Computed values

Compound & Symmetry & Case & Theory & Remark & Result \\
\hline
a 5-layer stack of H-MoTe2 in AbA BcB AbA CaC AbA stacking & - & sites lettered from the bottom, anions in capitals & rev-vdW-DF2 with spin-orbit coupling & not checked against measurements & E$_{CBM}$ at wave vector 0.63 × ΓK w.r.t. the vacuum above the top surface -4.155 eV; layer 1 character of the conduction-band minimum (bottom layer = 1) 4 %; layer 2 character of the conduction-band minimum (bottom layer = 1) 12 %; layer 3 character of the conduction-band minimum (bottom layer = 1) 30 %; layer 4 character of the conduction-band minimum (bottom layer = 1) 41 %; layer 5 character of the conduction-band minimum (bottom layer = 1) 14 % \\
gas-phase formation of Ni(CH$_2$CHCH$_2$)(PH$_2$) and CH$_3$CHCH$_2$ from Ni(CH$_2$CHCH$_2$)$_2$ and PH$_3$ by protonolysis & - & - & ωB97X-D3(BJ) & - & entropy change of the reaction at 298 K and 1 bar 56.1 J/(mol K); change in zero-point energy on reaction 5.2 kJ mol⁻¹ \\
gas-phase formation of Al(CH$_3$CH$_2$O)(C$_2$H$_5$)$_2$ and C$_2$H$_6$ from Al(C$_2$H$_5$)$_3$ and CH$_3$CH$_2$OH by protonolysis & - & - & r2SCAN-D4//ωB97X-D3(BJ) & the same calculation in ωB97M-V missed its lab check on activation energies & ΔH‡ (298 K, singlet path, vs. separated reactants) -44.4 kJ mol⁻¹ \\
C migration along the hcp Ru (10-13)[1-210] symmetric tilt GB & - & - & RPBE & the same calculation in r2SCAN missed its lab check & segregation energy referenced to the solute's lowest-energy site in bulk Ru (negative values favor segregation) -1.19 eV \\
Au self-diffusion along the Σ5 (001) twist grain boundary in fcc Au & - & - & RPBE & the same calculation in r2SCAN missed its lab check; may depend on the cell's width & activation energy difference relative to bulk diffusion, along the easiest direction -0.42 eV \\
am-In$_2$O$_3$ & - & O atom (bonded to 4 In at 2.06 to 2.59 Å), defect-free, melt-quenched sample 5 & r2SCAN meta-GGA & such values missed their lab check; a learned potential made the glass & ¹⁷O quadrupole coupling C_Q (eQV_zz/h) -2.36 MHz; quadrupolar asymmetry 0.71 \\
HfO2 & Pca21 & C on O's site next to C on O's site, charge -1, spin 1/2, on the O site with 4 Hf at a mean 2.18 Å and the O site with 4 Hf at a mean 2.18 Å, about C1 symmetry, nucleus: Hf with 6 O at 2.03 to 2.86 Å and 2 C at 2.16 to 2.19 Å, 2.19 Å from the atom with the most spin & DD-PBE0 on HSE06 geometries & hardly checked against measurements for such a metal; the electron may be partly the host's own; the orbital term is left out, and may be large; the isotropic part lacks core polarization & Hf-177 isotropic HFCC -12.9 MHz; ¹⁷⁷Hf anisotropic hyperfine parameter b (A∥ = a + 2b) -0.71 MHz \\
aqueous cleavage of the Ge-O bond of Ge(GeH3)2(OH)-OGeH3 (a cluster model of germanium's native oxide) by F⁻ & - & 3 additional explicit water molecules, 1 M etchant, associative mechanism & ωB97M-V/SMD//B3LYP-D4 & this method missed its lab check & electronic part (gas phase) of the Gibbs activation barrier at 25 °C -71.6 kJ mol⁻¹; solvation part of ΔG$_{act}$ (continuum model, T = 25 °C) 81.7 kJ mol⁻¹; zero-point energy contribution to the Gibbs free energy of activation at 25 °C 3.1 kJ mol⁻¹; thermal enthalpy contribution to the Gibbs free energy of activation at 25 °C -5.5 kJ mol⁻¹; entropic contribution (−TΔS‡) to the Gibbs free energy of activation at 25 °C 69.3 kJ mol⁻¹ \\
decomposition of adsorbed SiI$_3$N(CH$_3$)$_2$ to adsorbed SiI$_2$N(CH$_3$)$_2$ and adsorbed I on silicon-terminated HfSi(210) (indexed with b < c < a) & - & - & optB88-vdW//rev-vdW-DF2 & the same calculation in rev-vdW-DF2 missed its lab check; it probably has a faster way to split; further bonds break past the saddle & apparent activation energy relative to the gas-phase reactant -2.47 eV \\
the reactant complex of the gas-phase abstraction Rh(Me-amd)(CO)2 + NH2 → Rh(CH3NC(CH2)NCH3)(CO)2 + NH3 & - & doublet; Me-amd: N,N'-dimethylacetamidinate & PBE0-D3(BJ)//ωB97X-D3(BJ) & not checked against measurements & enthalpy relative to the separated reactants at 298 K -16.9 kJ mol⁻¹ \\
wurtzite GaN & P6$_3$mc & complex formed by a substitutional B impurity at the Ga site and a substitutional Mn impurity at the Ga site, charge 0, spin 2, about C1 symmetry, nucleus: Ga with 4 N at 1.92 to 1.95 Å, 3.2 Å from the atom with the most spin & PBEsol on HSE06 geometries & the isotropic part lacks core polarization & Fermi contact term for ⁶⁹Ga 16.8 MHz; axial hyperfine coupling constant b of ⁶⁹Ga (with A∥ = a + 2b) 1.06 MHz \\
diamond cubic Si & Fd-3m & complex formed by Sn on a lattice site and C in an interstitial position, net magnetization 1 μB (q = +1), 0 μB (q = 0) & HISS & this method missed its lab check & transition level ε(0/+1) measured from the VBM 0.50 eV; transition level ε(0/+1) measured down from the CBM 0.92 eV \\
O$_4$SiZr & I4$_1$/amd & As diffusing interstitially, path: the lowest for long-range travel along one line, charge +3 & r2SCAN meta-GGA & a rival form or path lies close; not checked against measurements & minimum eigenvalue of ΔP$_{ij}$ = P$_{ij}$(saddle) − ⟨P$_{ij}$(ground state)⟩, averaged over orientations, P being the elastic dipole tensor (positive for expansion) -4.8 eV; ΔP$_2$ (ΔP$_1$ ≤ ΔP$_2$ ≤ ΔP$_3$), principal values of the saddle-point elastic dipole minus the orientation-averaged ground-state dipole, positive = expansive -1.2 eV; largest principal value of the saddle-point elastic dipole tensor relative to the orientationally averaged ground-state dipole tensor (positive for lattice expansion) 5.3 eV \\
Zr & P6$_3$/mmc & Fe in an interstitial position & optB86b-vdW on r2SCAN geometries & not checked against measurements & solution energy of Fe relative to bulk Fe 0.82 eV \\
O vacancy occupied by a single H atom in amorphous In-Si-Zn-O (In:Si:Zn = 3:1:2) & - & -1 charge state, H–In bond lengths 1.81 Å and 1.98 Å, shortest H···O distance 2.19 Å & r2SCAN meta-GGA & a learned potential made the glass; this method's wavenumbers just missed their lab check & highest H vibrational frequency in the harmonic approximation 1643 cm⁻¹; q$_{Bader}$(H) -0.44 e \\
5-atom Sn nanocluster on ML h-BN & - & no chemical reaction with the support & r2SCAN+rVV10 & this method missed its lab check & total energy difference, heaped or upright configuration minus flat-lying configuration -0.79 eV \\
amorphous InGaZnO_x (In/Ga/Zn molar ratio 4/1/1) & - & O atom (neighbours In at 2.12 Å (which has 6 O), In at 2.14 Å (5 O), In at 2.17 Å (6 O), In at 2.29 Å (6 O)), pristine structure from quench run 5, 1 eV line broadening, absolute energy scale set by the measured peak of ZnO & r2SCAN with half a core hole & not checked against measurements; a learned potential made the glass & peak absorption cross section at the oxygen K edge (1st peak out of 3) 1.08 Mb; O K-edge absorption cross section at the 2nd of 3 peaks 0.96 Mb; σ$_{abs}$ at the 3rd of 3 O K-edge peaks 1.18 Mb \\
a shorted capacitor of wurtzite Al0.86B0.14N (0001) between Ru(0001) electrodes & - & 8 cation planes thick, ordered alloy with zigzag chains of the rarer cation, hcp Ru strained to fit the film, single domain & PBEsol with a finer k-mesh on r2SCAN+rVV10 geometries & the same calculation in r2SCAN+rVV10 missed its lab check; an interface reacted; includes any change in the interface's bonding & Δφ$_{Bn}$ on switching P from pointing toward the electrode to pointing away from it -0.63 eV \\
a shorted capacitor of tetragonal (P4mm) PbZr0.5Ti0.5O3 (001) between Au(001) electrodes & - & 17 cation planes thick, ending in (Zr,Ti)O2, ordered alloy, fcc Au strained to fit the film, abrupt single-domain model & LDA on r2SCAN+rVV10 geometries & not checked against measurements; sensitive to the k-mesh & E$_z$ in the film (+z along the out-of-plane polarization) -3.4 MV/cm \\
polar orthorhombic (Pca21) Hf0.75Zr0.25O2 with Si on 6.25% of the cation sites & - & stress-free, one quasi-random Hf23Zr7Si2O64 cell, uniform polarization reversal with oxygen crossing the cation planes, through Pbcm & HSE06 on r2SCAN+rVV10 geometries & - & calculated band gap (at the transition state) 5.64 eV \\
reaction 1/2 [Cu(Me-amd)]2(g) + 1/2 AlI3(g) → Cu(s) + 1/2 AlI(g) + CH3CHNCH3(g) + HCN(g) + HI(g) & - & Me-amd: N,N'-dimethylacetamidinate & rev-vdW-DF2 & this method missed its lab check, putting depositions too far uphill & ΔE$_{el}$ for the reaction 3.03 eV; Gibbs free energy of reaction at 200 °C and 1 bar partial pressure of each gas 0.86 eV; Gibbs free energy of reaction at 300 °C and 1 bar partial pressure of each gas 0.47 eV; Gibbs free energy of reaction at 400 °C and 1 bar partial pressure of each gas 0.08 eV \\
amorphous In-Zn-O with In:Zn = 1:2 & - & In atom (bonded to 6 O; 2.87 Å from the defect) at interstitial H (charge -1; as H on metal; nearest metals In at 1.8 Å, Zn at 1.9 Å, Zn at 2.1 Å, In at 2.9 Å and In at 2.9 Å) & HSE06 on r2SCAN geometries & such values missed their lab check, which had only other elements; a learned potential made the glass; usually not the lowest form at this charge; the sign means little, as η is near 1 & nuclear quadrupole interaction constant C_Q(¹¹⁵In) 106 MHz \\
Mo$_3$Si (molybdenum silicide) & Pm-3n & substitutional Fe impurity at the Si site, chemical potentials bounded by the elemental phases or spontaneous vacancy formation, competing compounds not considered & r2SCAN meta-GGA & not checked against measurements & heat of solution of bulk iron at the Mo-rich limit 0.34 eV; heat of solution of bulk iron at the Si-rich limit 1.66 eV \\
adsorbed Pd atom (Pd_ad) on free-standing monolayer 1T-ZrS$_2$ & - & - & r2SCAN+rVV10 & not checked against measurements & binding energy of the free neutral atom to the sheet (positive if bound) 3.95 eV \\
hexagonal La$_2$O$_3$ & P-3m1 & complex formed by a substitutional Sr impurity at the La site and an O-site vacancy, charge 0, spin 1/2, on the O site with 6 La at a mean 2.73 Å, about Cs symmetry, nucleus: La with 6 O at 2.30 to 2.76 Å, 3.93 Å from the atom with the most spin, mean of 2 alike & DD-PBE0 on HSE06 geometries & - & site spin magnetisation (Voronoi-cell integration) 0.129 electrons \\
HfO$_2$/SiO$_2$ dielectric stack on the (001) surface of Si$_{0.75}$Ge$_{0.25}$ constrained in plane to the Si lattice constant & - & Si atom (bonded to 1 H at 1.48 Å, 2 Si at 2.32 to 2.33 Å and 1 Ge at 2.38 Å; bonded to the added H; 1.6 Å into the Si0.75Ge0.25 from the Si0.75Ge0.25/SiO2 interface at the channel's upper face) at a Si vacancy with added 3 H (charge 0; spin moment 1 μB; 2.9 Å into the Si0.75Ge0.25 from the Si0.75Ge0.25/SiO2 interface at the channel's upper face) in a stack & PBEsol ΔSCF on HSE06 geometries & atoms' shifts narrowly missed their lab check; one small model of the interface; the alloy is an ordered stand-in; the frozen core made Si's shifts 12% too large in test molecules & initial-state component of the Si 2p binding-energy shift, referenced to the average peak position inside the pristine Si$_{0.75}$Ge$_{0.25}$ -0.41 eV; Si 2p final-state shift vs. the average peak position in the interior of the pristine Si$_{0.75}$Ge$_{0.25}$ 0.25 eV \\
Zn interstitial in a-MgSiO$_3$ & - & defect charge +2, ensemble average over cells & r2SCAN meta-GGA & a learned potential made the glass & Bader charge of zinc (Zn) at the saddle point of the diffusion hop 1.33 e; M$_{tot}$ (migration transition state) 0.0 μ_B; d$_{min}$(Zn–X), X = any atom, migration saddle point 1.85 Å; glass strain energy at the top of the migration barrier 3.70 eV \\
N on O's site near the interface of amorphous Al2O3 on amorphous InGaZnO4 & - & 0.4 Å into the amorphous Al2O3 from interface 2, at a site bonded to 2 Al + 2 In & HSE06 hybrid DFT & one site in one model; includes a wider rearrangement of the stack; this method missed its lab check & (+2/-1) charge transition level above the a-InGaZnO$_4$ VBM 1.98 eV; depth of the (+2/-1) defect level below the conduction band edge of amorphous InGaZnO$_4$ 0.64 eV; (+2/-1) charge transition level above the a-Al$_2$O$_3$ VBM 1.84 eV; depth of the (+2/-1) defect level below the conduction band edge of amorphous Al$_2$O$_3$ 3.60 eV \\
non-crystalline InGaZnO$_4$ formed by cooling at 3 kelvin per picosecond & - & O atom (neighbours Ga at 1.81 Å (which has 4 O), In at 2.15 Å (5 O), In at 2.17 Å (7 O)), pristine structure from quench run 6, 1 eV line broadening, absolute energy scale set by the measured peak of ZnO & r2SCAN with a full core hole & such values missed their lab check; a learned potential made the glass & photon energy at which the O K-edge absorption cross section first reaches 0.25 Mb 531.58 eV; spectral centroid E$_c$ of the oxygen K-edge absorption in the range 528 to 548 eV 538.49 eV; energy position of peak 1 of 3 in the O K-edge X-ray absorption near-edge structure 534.3 eV; position of the 2nd of 3 oxygen K-edge absorption peaks 538.8 eV; O K-edge photoabsorption peak location (no. 3 of 3) 545.5 eV \\
SnO$_2$ in non-crystalline form & - & one Kr atom, at one cell's bottleneck, in a ring of 5 Sn and 5 O atoms, centred 1.64 Å from the nearest atom of the undisturbed glass, closest contact Kr to O 2.59 Å, at the transition state & r2SCAN+rVV10 & a learned potential made the glass; bonds of the glass change & highest harmonic vibrational wavenumber of the guest in the rigid glass 220 cm⁻¹; 2nd highest harmonic normal-mode frequency of the gas species with the glass network fixed 200 cm⁻¹ \\
post-reactive complex in the gas-phase reaction of Hf(CH$_3$O)$_4$ with CH$_3$SH to give Hf(CH$_3$O)$_3$(CH$_3$S) and CH$_3$OH & - & spin singlet & ωB97M-V//ωB97X-D3(BJ) & not checked against measurements & enthalpy relative to the separated reactants at 298 K -14.0 kJ mol⁻¹ \\
decomposition of SiHI* into SiI* and H* over the Mo/Si-terminated (110) facet of MoSi$_2$ in its tetragonal phase & - & - & harmonic transition-state theory on RPBE//rev-vdW-DF2 & only an estimate, as no saddle converged; further bonds break past the saddle & log10 of the forward rate coefficient in s⁻¹ at 200 °C 12.3; log10 of the forward rate coefficient in s⁻¹ at 300 °C 12.3; log10 of the forward rate coefficient in s⁻¹ at 400 °C 12.4; log10 of the reverse rate constant in s⁻¹ at 300 °C, per site at unit coverages 10.8 \\